Task: estimate the r2SCAN molecular dynamics result for the recoil ejection of AlF from the surface of AlN(0001) with 0.75 ML F (three per four top-layer Al atoms) (single trajectory, recoil energy 13.59 eV, whole AlF group kicked along the outward surface normal, 3 Al–N bonds to the surface, group's Al atom 1.67 Å below the topmost atom, 1.00 nm² cell, 0 K).
Answer: instantaneous restoring force experienced by the AlF moiety at time 7.2 fs 5.21 eV/Å, instantaneous restoring force experienced by the AlF moiety at time 14.85 fs 6.77 eV/Å, instantaneous restoring force experienced by the AlF moiety at time 23.82 fs 6.47 eV/Å, instantaneous restoring force experienced by the AlF moiety at time 36.22 fs 5.20 eV/Å, instantaneous restoring force experienced by the AlF moiety at time 55.01 fs 1.24 eV/Å and instantaneous restoring force experienced by the AlF moiety at time 77.46 fs 0.05 eV/Å